Calculated properties

According to RPBE ΔSCF on r²SCAN+rVV10 geometries, a surface Ru atom (bonded to 9 Ru, and to C of the adsorbate; 1.1 Å below the adsorbate-free surface's top heavy atom) beside reacted Cr(CO)6 (split into C5CrO5 (on Ru) and CO (on Ru)) on Ru(0001) surface with a 1/4 ML p(2×2) oxygen adlayer in hcp hollow sites (coverage 0.99 per nm²) (remark: its lab check passed, but had no case like this; other products may be lower) has a Ru 3d5/2 core-electron binding energy (CEBE) from EF on a scale anchored to one measured line of 279.82 eV and a Ru 3d5/2 binding energy shift relative to the substrate peak of -0.18 eV.
According to r²SCAN ΔSCF on r²SCAN+rVV10 geometries, a surface Ru atom (bonded to 6 Al and 4 Ru, and to N of the adsorbate; 0.2 Å above the adsorbate-free surface's top heavy atom) beside intact adsorbed NMe3 on bare RuAl(110) surface (coverage 1.00 per nm²) (remark: its lab check passed, but had no case like this; its calibration, in a metal, may not carry over) has a Ru 3d5/2 core-electron binding energy (CEBE) from EF on a scale anchored to one measured line of 278.86 eV.